Computed values

Task: estimate the r²SCAN+SOC result for HfSnK2Se4 in P2/m (remark: doubtful: the gap is so narrow that the bands may be inverted).
Answer: electron effective mass 0.57 m_e

Task: estimate the DFT-r2SCAN result for AlB2PAs2 in Imm2.
Answer: electron effective mass 0.36 m_e

Task: estimate the mBJ result for PdTeO3 in P21/m.
Answer: electron effective mass 0.69 m_e

Task: estimate the DFT-PBEsol result for Hg2CdZnS4 in I-4.
Answer: electron effective mass 0.05 m_e

Q: What does HLE16 give for CdTlNaTe2 in C2/m?
A: The electron effective mass is 0.37 m_e.

Task: estimate the DFT-HSE06 result for CdBe3Te4 in Pmm2.
Answer: electron effective mass 0.44 m_e

Task: estimate the DFT-r2SCAN result for Ge4S2SeTe in Cm (remark: doubtful: it relaxed to a cell whose proportions differ from the given one's by over 8%).
Answer: electron effective mass 0.23 m_e

Task: estimate the DFT-r2SCAN result for Cd2HgS2Se in Imm2.
Answer: electron effective mass 0.08 m_e